Computed values

Task: estimate the optB88-vdW result for a (100) surface slab of Al2NbTa2 (film thickness ~14 Å, plane indexed on the ordered lattice, Zn replacing the outermost Al atoms).
Answer: density of states within about 0.2 eV of the Fermi level 0.736 states/eV per atom

Q: What does HSE give for Ga substituting for In (site 2 of 2) in monoclinic InVO4 [C2/m] (1 in 4)?
A: The lattice constant a is 10.09 Å, the lattice constant b is 9.370 Å, the lattice constant c is 6.975 Å, the mean distance from the doped site to its 6 nearest neighbours is 2.040 Å and the change in volume per atom is -3.807 %.

Q: What does HSE give for Bi2Sr2O2Te3 (0 1 0) [C2/m] (thickness t = 4.2 Å) (remark: doubtful: it includes the strain energy of another functional's geometry)?
A: The surface energy is 0.32 J/m².

Q: What does r²SCAN give for a neutral Ra vacancy in PdRaO3 [P63mc] (30-atom host supercell)?
A: The mean outward shift of the defect site's first shell of neighbours is 0.071 Å and the largest shift of a host atom is 0.103 Å.

Q: What does GGA-PBEsol give for Ga5Co6Hf (0 1 0) [Cmmm] (thickness t = 18.3 Å)?
A: The density of states within about 0.2 eV of the Fermi level is 0.649 states/eV per atom and the largest spin moment on one atom is 0.000 μB.

Q: What does r²SCAN give for the (010) surface of In2BiTe [Cmcm] (8.9 Å film)?
A: The mean distance to the nearest neighbour is 2.992 Å, the distance between the film's outermost nuclei is 7.220 Å and the shortest distance between two atoms is 2.981 Å.

Task: estimate the r²SCAN+SOC result for Ta2Ni2GeSi [Pmc21].
Answer: density of states within about 0.4 eV of the Fermi level 0.543 states/eV per atom

Q: What does HSE give for a (100) surface slab of ZnAgHf (roughly 8 angstroms thick, using the ordered phase's crystallographic axes)?
A: The theoretical band gap is 0.00 eV.

Task: estimate the GGA-PBEsol result for the (110) surface of BaCaZnAs2 [Cmc21] (12.5 Å film).
Answer: theoretical smallest direct gap 0.893 eV

Q: What does MACE-MPA-0 (machine-learned potential) give for PtRh2IrCa4Si4 [Pm]?
A: The formation energy is -0.83 eV per atom.

Task: estimate the HSE result for La3Ag2NiGa3 [P-62m].
Answer: theoretical band gap 0.00 eV

Q: What does GGA-PBEsol give for a neutral In vacancy in InGaP2 [P3m1] (36-atom cell)?
A: The theoretical gap between filled and empty levels is 0.000 eV.